## C11H7N in P21
r2SCAN + spin-orbit coupling results
VB spin splitting: 0.00 meV
spin splitting of the conduction band: 0.00 meV

## trigonal YZrSbO<sub>6</sub> in P-31c, trigonal
r2SCAN + spin-orbit coupling results
VB spin splitting: 0.00 meV
valence-band spin-splitting constant: 0.00 eV Å
spin splitting of the conduction band: 0.00 meV
linear spin-splitting coefficient of the conduction band: 0.00 eV Å